We ran LAK with a full core hole on r2SCAN geometries on an O atom (neighbours In at 2.07 Å (which has 5 O), In at 2.13 Å (6 O), In at 2.14 Å (6 O), In at 2.30 Å (6 O)) in a-In–Ga–Zn–O with cation ratio In:Ga:Zn = 2:3:1 (quenched sample no. 4, free of defects, convolved with a 1 eV broadening function, energies calibrated on the observed peak of ZnO) (remark: not checked against measurements; a learned potential made the glass) and found that its oxygen K-edge photoabsorption cross section at peak 1 of 4 is 1.31 Mb, its maximum cross-section σ_max of O K-edge absorption peak 2 of 4 is 0.72 Mb, its oxygen K-edge X-ray absorption cross section at peak 3 of 4 is 0.67 Mb and its cross section at the 4th of 4 maxima in the O K-edge XANES is 0.49 Mb. We ran hybrid DFT (HSE06) on H_i near Al2O3/In-terminated InP(001) (4.4 Å into the amorphous Al2O3 from interface 1, the upper cation-terminated (001) face of InP against Al2O3, bonded to 1 O at charge +1, bonded to 2 Al at charge -1) (remark: one site in one model; one charge is only metastable; its depth differs with its charge; this method missed its lab check; includes rebonding) and found that its 1D configuration coordinate offset ΔQ, charge states +1/0 is 7.8 amu^½ Å.